{"formula": "Ca2In", "sg": "P63/mmc", "xc": "DFT-r2SCAN", "reflectivity (450 nm) [%]": 52, "reflectivity (550 nm) [%]": 61, "reflectivity (633 nm) [%]": 62, "reflectivity (650 nm) [%]": 62}
{"formula": "Ti5Ge2As2", "sg": "Cmce", "xc": "DFT-r2SCAN", "reflectivity (450 nm) [%]": 43, "reflectivity (550 nm) [%]": 42, "reflectivity (633 nm) [%]": 47, "reflectivity (650 nm) [%]": 48}
{"formula": "ordered Ba0.5Ca0.5PtZn", "sg": "P-3m1", "xc": "DFT-r2SCAN", "reflectivity (450 nm) [%]": 48, "reflectivity (550 nm) [%]": 54, "reflectivity (633 nm) [%]": 53, "reflectivity (650 nm) [%]": 53}
{"formula": "Hf3Pd4P3", "sg": "Pnma", "xc": "DFT-r2SCAN", "reflectivity (450 nm) [%]": 51, "reflectivity (550 nm) [%]": 51, "reflectivity (633 nm) [%]": 50, "reflectivity (650 nm) [%]": 50}
{"formula": "Y2MgPt2", "sg": "P4/mbm", "xc": "DFT-r2SCAN", "reflectivity (450 nm) [%]": 44, "reflectivity (550 nm) [%]": 49, "reflectivity (633 nm) [%]": 61, "reflectivity (650 nm) [%]": 62}
{"formula": "CaMg3Ni", "sg": "Cmmm", "xc": "DFT-r2SCAN", "reflectivity (450 nm) [%]": 67, "reflectivity (550 nm) [%]": 68, "reflectivity (633 nm) [%]": 69, "reflectivity (650 nm) [%]": 68}
{"formula": "YHfPt", "sg": "P4/nmm", "xc": "DFT-r2SCAN", "reflectivity (450 nm) [%]": 40, "reflectivity (550 nm) [%]": 43, "reflectivity (633 nm) [%]": 54, "reflectivity (650 nm) [%]": 53}
{"formula": "AuSbAs2", "sg": "R3m", "xc": "DFT-r2SCAN", "reflectivity (450 nm) [%]": 87, "reflectivity (550 nm) [%]": 87, "reflectivity (633 nm) [%]": 88, "reflectivity (650 nm) [%]": 88}
{"formula": "RhPd2Al4", "sg": "Cmmm", "xc": "DFT-r2SCAN", "reflectivity (450 nm) [%]": 40, "reflectivity (550 nm) [%]": 58, "reflectivity (633 nm) [%]": 62, "reflectivity (650 nm) [%]": 63}
{"formula": "In8Bi", "sg": "I4/mmm", "xc": "DFT-r2SCAN", "reflectivity (450 nm) [%]": 88, "reflectivity (550 nm) [%]": 87, "reflectivity (633 nm) [%]": 87, "reflectivity (650 nm) [%]": 87}
{"formula": "Y2MgAu3Zn4", "sg": "P-4m2", "xc": "DFT-r2SCAN", "reflectivity (450 nm) [%]": 47, "reflectivity (550 nm) [%]": 57, "reflectivity (633 nm) [%]": 70, "reflectivity (650 nm) [%]": 71}
{"formula": "Ca2Au9Bi", "sg": "R-3m", "xc": "DFT-r2SCAN", "reflectivity (450 nm) [%]": 57, "reflectivity (550 nm) [%]": 57, "reflectivity (633 nm) [%]": 62, "reflectivity (650 nm) [%]": 63}
{"formula": "Ca5Pt2In", "sg": "I4/mcm", "xc": "DFT-r2SCAN", "reflectivity (450 nm) [%]": 54, "reflectivity (550 nm) [%]": 56, "reflectivity (633 nm) [%]": 60, "reflectivity (650 nm) [%]": 60}
{"formula": "La2PdZn3Ge4", "sg": "P-4m2", "xc": "DFT-r2SCAN", "reflectivity (450 nm) [%]": 57, "reflectivity (550 nm) [%]": 59, "reflectivity (633 nm) [%]": 59, "reflectivity (650 nm) [%]": 60}
{"formula": "NiRhAl2", "sg": "P4/mmm", "xc": "DFT-r2SCAN", "reflectivity (450 nm) [%]": 37, "reflectivity (550 nm) [%]": 38, "reflectivity (633 nm) [%]": 48, "reflectivity (650 nm) [%]": 51}
{"formula": "Sc2Mo2Ge2C", "sg": "C2/m", "xc": "DFT-r2SCAN", "reflectivity (450 nm) [%]": 52, "reflectivity (550 nm) [%]": 50, "reflectivity (633 nm) [%]": 48, "reflectivity (650 nm) [%]": 48}
{"formula": "YPt9Sn2", "sg": "P4/mmm", "xc": "DFT-r2SCAN", "reflectivity (450 nm) [%]": 60, "reflectivity (550 nm) [%]": 60, "reflectivity (633 nm) [%]": 56, "reflectivity (650 nm) [%]": 55}
{"formula": "Y4CTe2S", "sg": "P2/m", "xc": "DFT-r2SCAN", "reflectivity (450 nm) [%]": 26, "reflectivity (550 nm) [%]": 30, "reflectivity (633 nm) [%]": 32, "reflectivity (650 nm) [%]": 32}
{"formula": "Au5ZnIn", "sg": "Cmcm", "xc": "DFT-r2SCAN", "reflectivity (450 nm) [%]": 69, "reflectivity (550 nm) [%]": 73, "reflectivity (633 nm) [%]": 74, "reflectivity (650 nm) [%]": 74}
{"formula": "Y2NiIrSi4", "sg": "Amm2", "xc": "DFT-r2SCAN", "reflectivity (450 nm) [%]": 44, "reflectivity (550 nm) [%]": 50, "reflectivity (633 nm) [%]": 46, "reflectivity (650 nm) [%]": 46}
{"formula": "ordered Ga0.6Al0.4", "sg": "P-1", "xc": "DFT-r2SCAN", "reflectivity (450 nm) [%]": 93, "reflectivity (550 nm) [%]": 93, "reflectivity (633 nm) [%]": 92, "reflectivity (650 nm) [%]": 92}
{"formula": "ScHf3Ni12", "sg": "P4/mmm", "xc": "DFT-r2SCAN", "reflectivity (450 nm) [%]": 58, "reflectivity (550 nm) [%]": 64, "reflectivity (633 nm) [%]": 63, "reflectivity (650 nm) [%]": 63}
{"formula": "La3Ni2Cu2Si4", "sg": "Immm", "xc": "DFT-r2SCAN", "reflectivity (450 nm) [%]": 41, "reflectivity (550 nm) [%]": 42, "reflectivity (633 nm) [%]": 42, "reflectivity (650 nm) [%]": 42}
{"formula": "ordered Hf0.5Ti1.5Pd", "sg": "P4mm", "xc": "DFT-r2SCAN", "reflectivity (450 nm) [%]": 60, "reflectivity (550 nm) [%]": 59, "reflectivity (633 nm) [%]": 64, "reflectivity (650 nm) [%]": 64}
{"formula": "Nb2O3", "sg": "C2/c", "xc": "DFT-r2SCAN", "reflectivity (450 nm) [%]": 37, "reflectivity (550 nm) [%]": 37, "reflectivity (633 nm) [%]": 36, "reflectivity (650 nm) [%]": 35}
{"formula": "SrAu5Zn2", "sg": "Immm", "xc": "DFT-r2SCAN", "reflectivity (450 nm) [%]": 64, "reflectivity (550 nm) [%]": 76, "reflectivity (633 nm) [%]": 76, "reflectivity (650 nm) [%]": 76}
{"formula": "Ba3Sr2Pt2", "sg": "C2/m", "xc": "DFT-r2SCAN", "reflectivity (450 nm) [%]": 27, "reflectivity (550 nm) [%]": 50, "reflectivity (633 nm) [%]": 57, "reflectivity (650 nm) [%]": 57}
{"formula": "BaPt2BiSb", "sg": "P2_1/m", "xc": "r²SCAN+rVV10", "reflectivity (450 nm) [%]": 37, "reflectivity (550 nm) [%]": 44, "reflectivity (633 nm) [%]": 52, "reflectivity (650 nm) [%]": 53}
{"formula": "YPd2AgGa2", "sg": "P-3m1", "xc": "DFT-r2SCAN", "reflectivity (450 nm) [%]": 34, "reflectivity (550 nm) [%]": 73, "reflectivity (633 nm) [%]": 77, "reflectivity (650 nm) [%]": 77}
{"formula": "Sc2TaRu3", "sg": "P4/mmm", "xc": "DFT-r2SCAN", "reflectivity (450 nm) [%]": 50, "reflectivity (550 nm) [%]": 49, "reflectivity (633 nm) [%]": 55, "reflectivity (650 nm) [%]": 55}
{"formula": "Pd2PtCu5", "sg": "I4/mmm", "xc": "DFT-r2SCAN", "reflectivity (450 nm) [%]": 57, "reflectivity (550 nm) [%]": 65, "reflectivity (633 nm) [%]": 68, "reflectivity (650 nm) [%]": 68}
{"formula": "RuPt", "sg": "R-3m", "xc": "DFT-r2SCAN", "reflectivity (450 nm) [%]": 74, "reflectivity (550 nm) [%]": 78, "reflectivity (633 nm) [%]": 81, "reflectivity (650 nm) [%]": 81}